First-principles data

crystal; space group; system; method; lowest zone-centre optic mode frequency (negative when imaginary) [cm-1]
L12 TiIr3; Pm-3m; at 5 GPa; r2SCAN; 134.7